DFT results

Within r²SCAN, Ti5(CN2)N5 [Pmmm] is found to have a mean atomic volume of 12 Å³/atom.